First-principles data

compound  space group  case  method  remark  Co-Si bond length (most elongated bond of this type) under a shear strain of 14.9% [Å]  Co-Si bond length (most elongated bond of this type) under a shear strain of 15.8% [Å]  Co-Si bond length (most elongated bond of this type) under a shear strain of 17.5% [Å]  Co-Si bond length (most elongated bond of this type) under a shear strain of 21% [Å]  Co-Si bond length (most elongated bond of this type) under a shear strain of 24.5% [Å]  Co-Si bond length (most elongated bond of this type) under a shear strain of 28% [Å]
CoSi2  Fm-3m  fluorite-type structure, under a constant hydrostatic tension of 2 GPa, in shear on (001) along [110], other stresses relaxed, stress and strain counted from the hydrostatic state  r2SCAN meta-GGA  the structure may change to another form before the highest stress; past the first instability in r2SCAN  2.381  2.387  2.403  2.437  2.474  2.514